1. GeO4Sn [Cmmm], (331) facet: r²SCAN surface energy 1.40 J/m²
2. BaO6Ru2 [P-31m], (10-11) facet: r²SCAN surface energy 0.75 J/m²
3. InPt2Y [P63/mmc], (10-12) facet: r²SCAN surface energy 1.27 J/m²
4. WC-type NW, (10-11) facet: r²SCAN surface energy 1.57 J/m²
5. Ga15Ge4MoSb8Te4 [P1], (110) facet: r2SCAN+rVV10 (remark: may be polar) surface energy 0.74 J/m²
6. B4Nb2Ta [Immm], (001) facet: r²SCAN surface energy 3.20 J/m²
7. AgCd2InS4 [Pmn21], (010) facet: r2SCAN+rVV10 surface energy 0.51 J/m²
8. Li2SrSnTe4 [I-42m], (301) surface: r²SCAN (remark: perhaps lowered by a distortion) surface energy 0.37 J/m²
9. Ba5Sn3 [I4/mcm], (112) facet: r²SCAN surface energy 0.45 J/m²
10. Cd5TeSe4 [R3m], (11-20) surface: r²SCAN surface energy 0.32 J/m²
11. CdZn2O3 [Cc], (33-1) surface: r²SCAN surface energy 1.06 J/m²
12. BaMg6O17P4 [R-3m], (11-20) facet: r²SCAN surface energy 0.65 J/m²